{"formula": "amorphous In-Ga-Zn oxide (In:Ga:Zn = 4:1:1)", "case": "In atom (bonded to 6 O at 2.07 to 2.51 Å), defect-free, quenched sample 7", "xc": "r2SCAN with semicore states", "remark": "such values missed their lab check, which had only other elements; a learned potential made the glass; the sign means little, as η is near 1", "¹¹⁵In C_Q [MHz]": 108}
{"formula": "amorphous In-Zn oxide (In:Zn = 1:3)", "case": "In atom (bonded to 5 O; 3.46 Å from the defect) at interstitial H (charge -1; as H on metal; nearest metals Zn at 1.7 Å, Zn at 1.8 Å, Zn at 2.4 Å, Zn at 3.0 Å and Zn at 3.3 Å)", "xc": "LAK on r2SCAN geometries", "remark": "such values missed their lab check, which had only other elements; a learned potential made the glass; it may ionize in a larger cell; usually not the lowest form at this charge", "¹¹⁵In C_Q [MHz]": 146}
{"formula": "a-In-Zn-O (cation ratio In:Zn = 5:1)", "case": "In atom (bonded to 5 O and 1 H; to 6 O without the defect; 2.05 Å from the defect) at an O vacancy holding two H (charge 0; as two H on metals; the missing O was bonded to 3 In; nearest metals In at 2.0 Å, In at 2.1 Å, In at 2.2 Å, In at 3.3 Å and Zn at 3.3 Å)", "xc": "r²SCAN", "remark": "such values missed their lab check, which had only other elements; a learned potential made the glass", "¹¹⁵In C_Q [MHz]": -168, "electric field gradient asymmetry parameter": 0.49}
{"formula": "a-In-Zn-O (cation ratio In:Zn = 1:2)", "case": "In atom (with a share of the trapped electrons; neighbours O at 2.07, 2.12, 2.21 and 2.25 Å; nearest metal Zn at 2.87 Å; 2.32 Å from the defect) at an O vacancy holding one H (charge -1; as H on metal; the missing O was bonded to 3 In and 1 Zn; nearest metals In at 2.2 Å, In at 2.2 Å, Zn at 2.3 Å, In at 2.3 Å and In at 3.1 Å)", "xc": "HSE06 on r2SCAN geometries", "remark": "such values missed their lab check, which had only other elements; a learned potential made the glass; it may ionize in a larger cell; metals trap two of the electrons, and in HSE06 such forms are almost never as stable as charge +1", "¹¹⁵In C_Q [MHz]": -216, "electric field gradient asymmetry parameter": 0.67}
{"formula": "amorphous indium gallium zinc oxide with an atomic ratio of In:Ga:Zn = 3:2:1", "case": "In atom (bonded to 5 O at 2.07 to 2.32 Å), melt-quench model no. 6, without defects", "xc": "r2SCAN with semicore states", "remark": "such values missed their lab check, which had only other elements; a learned potential made the glass", "¹¹⁵In C_Q [MHz]": 292}
{"formula": "a-In-Zn-O (cation ratio In:Zn = 2:1)", "case": "In atom (bonded to 5 O at 2.04 to 2.15 Å), melt-quench model no. 8, without defects", "xc": "LAK on r2SCAN geometries", "remark": "such values missed their lab check, which had only other elements; a learned potential made the glass", "¹¹⁵In C_Q [MHz]": 224}
{"formula": "a-In2O3", "case": "In atom (bonded to 5 O; 3.48 Å from the defect) at an O vacancy with one H 2.8 Å away (charge -1; as H on metal; the missing O was bonded to 4 In; the metals nearest to the vacant site are In at 1.8 Å, In at 2.1 Å, In at 2.1 Å, In at 2.6 Å and In at 3.7 Å)", "xc": "HSE06 on r2SCAN geometries", "remark": "such values missed their lab check, which had only other elements; a learned potential made the glass; it may ionize in a larger cell; metals trap two of the electrons, and in HSE06 such forms are almost never as stable as charge +1", "¹¹⁵In C_Q [MHz]": -239}
{"formula": "amorphous InGaZnO4 (cooled at 3 K/ps)", "case": "In atom (bonded to 6 O; 3.51 Å from the defect) at an O vacancy with one H 3.4 Å away (charge -1; as H on metal; the missing O was bonded to 2 Ga and 2 Zn; the metals nearest to the vacant site are Zn at 1.3 Å, Zn at 1.6 Å, Ga at 2.3 Å, In at 2.8 Å and Ga at 3.2 Å)", "xc": "HSE06 on r2SCAN geometries", "remark": "such values missed their lab check, which had only other elements; a learned potential made the glass; it may ionize in a larger cell; metals trap two of the electrons, and in HSE06 such forms are almost never as stable as charge +1", "¹¹⁵In C_Q [MHz]": -240}
{"formula": "a-In-Ga-O (cation ratio In:Ga = 2:1)", "case": "In atom (bonded to 5 O; 3.83 Å from the defect) at interstitial H (charge -1; as a hydroxyl; nearest metals In at 2.1 Å, In at 2.4 Å, In at 2.4 Å, In at 2.7 Å and In at 2.8 Å)", "xc": "LAK on r2SCAN geometries", "remark": "such values missed their lab check, which had only other elements; a learned potential made the glass; the structure isn't a minimum in HSE06; it may ionize in a larger cell; metals trap two of the electrons, and in HSE06 such forms are almost never as stable as charge +1; the sign means little, as η is near 1", "¹¹⁵In C_Q [MHz]": 163}
{"formula": "amorphous indium gallium zinc oxide with an atomic ratio of In:Ga:Zn = 2:1:2", "case": "In atom (with a share of the trapped electrons; neighbours O at 2.08, 2.10 and 2.12 Å; nearest metal Zn at 2.56 Å; 5.11 Å from the defect) at interstitial H (charge -1; as a hydroxyl; nearest metals Zn at 2.6 Å, Zn at 2.7 Å, In at 2.7 Å, Ga at 3.0 Å and Zn at 3.2 Å)", "xc": "HSE06 on r2SCAN geometries", "remark": "such values missed their lab check, which had only other elements; a learned potential made the glass; it may ionize in a larger cell; metals trap two of the electrons, and in HSE06 such forms are almost never as stable as charge +1; includes a lasting rearrangement of the glass", "¹¹⁵In C_Q [MHz]": -284, "electric field gradient asymmetry parameter": 0.15}
{"formula": "amorphous indium gallium zinc oxide with an atomic ratio of In:Ga:Zn = 4:2:3", "case": "In atom (bonded to 4 O; 2.86 Å from the defect) at an O vacancy with one H 2.7 Å away (charge -1; as H on metal; the missing O was bonded to 1 In, 1 Ga and 1 Zn; the metals nearest to the vacant site are Zn at 1.8 Å, In at 1.8 Å, In at 2.8 Å, In at 2.9 Å and Ga at 3.1 Å)", "xc": "LAK on r2SCAN geometries", "remark": "such values missed their lab check, which had only other elements; a learned potential made the glass; metals trap two of the electrons, and in HSE06 such forms are almost never as stable as charge +1", "¹¹⁵In C_Q [MHz]": 300}
{"formula": "amorphous indium gallium zinc oxide with an atomic ratio of In:Ga:Zn = 2:3:1", "case": "In atom (bonded to 6 O; 2.78 Å from the defect) at interstitial H (charge +1; as a hydroxyl; nearest metals Ga at 2.5 Å, In at 2.6 Å, In at 2.6 Å, In at 2.8 Å and Zn at 3.2 Å)", "xc": "HSE06 on r2SCAN geometries", "remark": "such values missed their lab check, which had only other elements; a learned potential made the glass; includes a lasting rearrangement of the glass; the sign means little, as η is near 1", "¹¹⁵In C_Q [MHz]": -222}
{"formula": "amorphous indium gallium zinc oxide with an atomic ratio of In:Ga:Zn = 1:1:4", "case": "In atom (bonded to 5 O and 1 H; to 5 O without the defect; 1.91 Å from the defect) at interstitial H (charge -1; as H on metal; nearest metals Zn at 1.9 Å, In at 1.9 Å, Zn at 2.2 Å, Zn at 2.5 Å and Zn at 3.2 Å)", "xc": "LAK on r2SCAN geometries", "remark": "such values missed their lab check, which had only other elements; a learned potential made the glass; usually not the lowest form at this charge; includes a lasting rearrangement of the glass", "¹¹⁵In C_Q [MHz]": 284}
{"formula": "a-In-Ga-O (cation ratio In:Ga = 3:1)", "case": "In atom (bonded to 6 O; 3.02 Å from the defect) at interstitial H (charge -1; as H on metal; nearest metals Ga at 1.6 Å, Ga at 2.9 Å, In at 2.9 Å, In at 3.0 Å and Ga at 3.2 Å)", "xc": "r²SCAN", "remark": "such values missed their lab check, which had only other elements; a learned potential made the glass; usually not the lowest form at this charge", "¹¹⁵In C_Q [MHz]": 347, "electric field gradient asymmetry parameter": 0.66}
{"formula": "amorphous In-Zn oxide (In:Zn = 1:1)", "case": "In atom (bonded to 6 O; 2.95 Å from the defect) at interstitial H (charge +1; as a hydroxyl; nearest metals Zn at 2.5 Å, Zn at 2.5 Å, In at 2.7 Å, In at 3.0 Å and In at 3.0 Å)", "xc": "HSE06 on r2SCAN geometries", "remark": "such values missed their lab check, which had only other elements; a learned potential made the glass", "¹¹⁵In C_Q [MHz]": -183}
{"formula": "a-In-Ga-O (cation ratio In:Ga = 1:1)", "case": "In atom (neighbours O at 2.10, 2.12, 2.13, 2.13 and 2.20 Å; nearest metal Ga at 2.95 Å; 2.36 Å from the defect) at an O vacancy (charge +2; the missing O was bonded to 1 In and 2 Ga; nearest metals Ga at 1.9 Å, Ga at 2.1 Å, In at 2.4 Å, In at 3.4 Å and In at 3.6 Å)", "xc": "r²SCAN", "remark": "such values missed their lab check, which had only other elements; a learned potential made the glass; the sign means little, as η is near 1", "¹¹⁵In C_Q [MHz]": 206, "electric field gradient asymmetry parameter": 0.94}